When N on O's site near the interface of amorphous Al2O3 on amorphous InGaZnO4 (6.5 Å into the amorphous InGaZnO4 from interface 1) is calculated with HSE06 (remark: one site in one model; shallow levels aren't counted; includes a wider rearrangement of the stack; a lower state of another sort isn't counted; its depth differs with its charge), the stable charge state q at E<sub>F</sub> = E<sub>V</sub> (amorphous InGaZnO<sub>4</sub>) is 7 e.
We ran r2SCAN on oxygen vacancy with incorporated sulfur near the interface between amorphous SiO<sub>2</sub> and the amorphous InGaZnO<sub>4</sub> beneath it (0.8 Å into the a-InGaZnO<sub>4</sub> from interface 1) (remark: one site in one model; shallow levels aren't counted; the passivant doesn't stay bonded at the defect; includes a wider rearrangement of the stack; a more oxidized form may be more stable; its depth differs with its charge) and found that its stable charge state q at E<sub>F</sub> = E<sub>V</sub> (amorphous InGaZnO<sub>4</sub>) is 6 e.
We ran HISS on an O vacancy with added 2 H near the interface of amorphous HfO2 on amorphous InGaZnO4 (2.0 Å into the amorphous InGaZnO4 from interface 2) (remark: one site in one model; shallow levels aren't counted; the passivant doesn't stay bonded at the defect) and found that its stable charge state q at E<sub>F</sub> = E<sub>V</sub> (amorphous InGaZnO<sub>4</sub>) is 4 e and its q(E<sub>F</sub> = E<sub>CBM</sub>), a-InGaZnO<sub>4</sub> is 2 e.